First-principles data

We ran HSE06+D3(BJ) on ordered VPtS3Te0.5Se0.5 (P1, triclinic) (no spin) and found that its ΔE with respect to the FM-initialized state is 495.6 meV per V atom.
When V2SnO6 (vanadium tin oxide) (P-31m, trigonal) (spins alternating (0001) planes) is calculated with LAK (remark: doubtful: it includes the strain energy of another functional's geometry), the ΔE with respect to the FM-initialized state is 6.39 meV per V atom.
We ran r2SCAN on La5V2O12 (lanthanum vanadium oxide) (C2/m, monoclinic) (no spin) and found that its ΔE with respect to the FM-initialized state is 153.6 meV per V atom.
We ran LDA (VWN) on the V-Pd compound V3Pd7 (C2/m, monoclinic) (no spin) (remark: doubtful: it includes the strain energy of another functional's geometry) and found that its ΔE with respect to the FM-initialized state is -107.7 meV per V atom.
We ran HSE06 on Sr2VNbO6 (strontium vanadium niobium oxide) (C2/m, monoclinic) (spins alternating (001) planes) (remark: doubtful: it includes the strain energy of another functional's geometry) and found that its ΔE with respect to the FM-initialized state is -138.9 meV per V atom.
We ran revTPSS on ZrVSi2O7 (C2) (no spin) (remark: doubtful: it includes the strain energy of another functional's geometry) and found that its ΔE with respect to the FM-initialized state is 1307 meV per V atom.
We ran OFR2 on SnV2S6 (tin vanadium sulfide) (C2/m, monoclinic) (no spin) (remark: doubtful: it includes the strain energy of another functional's geometry) and found that its ΔE with respect to the FM-initialized state is 84.49 meV per V atom.
We ran TM on PbVO3 (lead vanadium oxide) (P2_1/m, monoclinic) (spins alternating (010) planes) (remark: doubtful: it includes the strain energy of another functional's geometry) and found that its ΔE with respect to the FM-initialized state is 15.67 meV per V atom.
We ran LDA on Zr2VAl3 (R-3m) (spins alternating (10-11) planes) (remark: doubtful: it includes the strain energy of another functional's geometry) and found that its ΔE with respect to the FM-initialized state is -0.28 meV per V atom.
We ran HSE06+D3(BJ) on VTeS (P2/m) (spins alternating (010) planes) (remark: doubtful: the cells may be in different spin or electronic states, so their differences needn't come from the stated change) and found that its ΔE with respect to the FM-initialized state is -48.88 meV per V atom.
When Sc2V2O7 (scandium vanadium oxide) (C2/m, monoclinic) (no spin) is calculated with SOGGA, the ΔE with respect to the FM-initialized state is 208.9 meV per V atom.
When BaAu2VSe4 (barium gold vanadium selenide) (I222, orthorhombic) (no spin) is calculated with HSE06 (remark: doubtful: it includes the strain energy of another functional's geometry), the ΔE with respect to the FM-initialized state is 855.9 meV per V atom.
When VIn3O6 (R3) (spins alternating (10-10) planes) is calculated with mBEEF (remark: doubtful: it includes the strain energy of another functional's geometry), the ΔE with respect to the FM-initialized state is -42.25 meV per V atom.
We ran HSE06 on Nb2VPt (P42/mmc) (spins alternating (100) planes) (remark: doubtful) and found that its ΔE with respect to the FM-initialized state is 16.79 meV per V atom.
When the V-Ag compound VAg8 (I4/mmm, tetragonal) (no spin) is calculated with r2SCAN (remark: doubtful: it includes the strain energy of another functional's geometry), the ΔE with respect to the FM-initialized state is 1192 meV per V atom.
We ran vdW-DF on pyrochlore Lu2V2O7 (Fd-3m) (no spin) (remark: doubtful: it includes the strain energy of another functional's geometry) and found that its ΔE with respect to the FM-initialized state is 242.7 meV per V atom.
When VNbTaO6 (vanadium niobium tantalum oxide) (P4_2nm, tetragonal) (spins alternating (001) planes) is calculated with AM05 (remark: doubtful: it includes the strain energy of another functional's geometry), the ΔE with respect to the FM-initialized state is -12.04 meV per V atom.
We ran r²SCAN+D3(BJ) on HfZrVTe6 (hafnium zirconium vanadium telluride) (Cm, monoclinic) (spins alternating (010) planes) (remark: doubtful) and found that its ΔE with respect to the FM-initialized state is -16.86 meV per V atom.
When CdVF6 (cadmium vanadium fluoride) (Fm-3m, cubic) (no spin) is calculated with LDA+U (remark: doubtful: it includes the strain energy of another functional's geometry), the ΔE with respect to the FM-initialized state is 509.1 meV per V atom.
When MgV2O4 (magnesium vanadium oxide) (Cmcm, orthorhombic) (no spin) is calculated with HSE12s (remark: doubtful: it includes the strain energy of another functional's geometry), the ΔE with respect to the FM-initialized state is 1831 meV per V atom.
When W3VS7Te (P3m1) (spins alternating (0001) planes) is calculated with r²SCAN+D3(BJ) (remark: doubtful: it includes the strain energy of another functional's geometry), the ΔE with respect to the FM-initialized state is -0.49 meV per V atom.
We ran PBEsol on Cs2NaVClF5 (I4mm) (no spin) and found that its ΔE with respect to the FM-initialized state is 1033 meV per V atom.
We ran r²SCAN+D3(BJ) on VSe5 (Cmcm) (no spin) and found that its ΔE with respect to the FM-initialized state is 389.3 meV per V atom.
We ran LDA on VPt2S2Se4 (P-3m1) (spins alternating (0001) planes) (remark: doubtful: it includes the strain energy of another functional's geometry) and found that its ΔE with respect to the FM-initialized state is -0.41 meV per V atom.
When AlVNb2O8 (aluminum vanadium niobium oxide) (Cm, monoclinic) (no spin) is calculated with PBEsol+U (remark: doubtful: it includes the strain energy of another functional's geometry), the ΔE with respect to the FM-initialized state is 1525 meV per V atom.
When VSn2PtS8 (vanadium tin platinum sulfide) (P-3m1, trigonal) (no spin) is calculated with r2SCAN (remark: doubtful: it includes the strain energy of another functional's geometry), the ΔE with respect to the FM-initialized state is 313.6 meV per V atom.
We ran vdW-DF2 on Pt3VSe4Te4 (P3m1, trigonal) (no spin) (remark: doubtful: it includes the strain energy of another functional's geometry) and found that its ΔE with respect to the FM-initialized state is 300.4 meV per V atom.
When InZnVF6 (indium zinc vanadium fluoride) (P312, trigonal) (no spin) is calculated with SCAN (remark: doubtful: it includes the strain energy of another functional's geometry), the ΔE with respect to the FM-initialized state is 1638 meV per V atom.
When VHfBaSrO6 (F-43m, cubic) (no spin) is calculated with LDA (remark: doubtful: it includes the strain energy of another functional's geometry), the ΔE with respect to the FM-initialized state is -12.49 meV per V atom.
We ran rev-vdW-DF2 on HfVPt2Se8 (hafnium vanadium platinum selenide) (P2/m, monoclinic) (no spin) (remark: doubtful: it includes the strain energy of another functional's geometry) and found that its ΔE with respect to the FM-initialized state is 142.7 meV per V atom.
We ran AM05 on ZrNb2VN4 (zirconium niobium vanadium nitride) (P2/m, monoclinic) (no spin) (remark: doubtful: it includes the strain energy of another functional's geometry) and found that its ΔE with respect to the FM-initialized state is -61.80 meV per V atom.
We ran rVV10 on VPt2S6 (vanadium platinum sulfide) (R-3, rhombohedral) (spins alternating (10-11) planes) (remark: doubtful: the cells may differ in a second way, such as a distortion that only some of them made, so their differences needn't come from the stated change) and found that its ΔE with respect to the FM-initialized state is 28.40 meV per V atom.